Computed values

HSE06 predicts that the (100) surface plane of Mg2Zn2Al (#127) (6.6 Å slab) (remark: doubtful) has an electronic DOS in a window of about ±0.2 eV centered on the Fermi energy of 0.350 states/eV per atom.
r²SCAN predicts that VRuCoGa (#216) has an electronic DOS in a window of about ±0.4 eV centered on the Fermi energy of 0.551 states/eV per atom, a DOS spin polarization near EF of 80.36 % and a maximum spin magnetic moment on a single atom of 1.151 Bohr magnetons.
r²SCAN predicts that La4Ir3Cu (Pmm2) has a length of lattice vector a of 4.029 Å, a b-axis lattice constant of 4.356 Å and a lattice parameter c of 11.04 Å.
r²SCAN+rVV10 gives the point defect Ta_Al× in TaFe2Al (#123) (32-atom cell, μi = μi(pure element)) a formation energy of 1.15 eV.
MS-PBEl gives the (10-10) surface plane of Zr3PtNi2Zn3 (#189) (18.0 Å slab) an electronic DOS in a window of about ±0.2 eV centered on the Fermi energy of 0.731 states/eV per atom.
PBEsol gives NaIn2I3 (#71) a formation energy of -0.83 eV/atom.
MS-B86bl predicts that the point defect Cr_i× in LiSrCrF6 (#149) (27-atom cell, μi = μi(pure element)) (remark: doubtful: it includes the strain energy of another functional's geometry) has a formation energy of 3.46 eV.
r²SCAN+rVV10 predicts that the point defect Cd_In in YCo2In (#51) (1-in-8 replacement) has an electronic DOS in a window of about ±0.4 eV centered on the Fermi energy of 0.671 states/eV per atom, a DOS spin polarization near EF of -32.20 %, a net spin magnetisation per cell of 26.26 Bohr magnetons and a maximum spin magnetic moment on a single atom of 1.908 Bohr magnetons.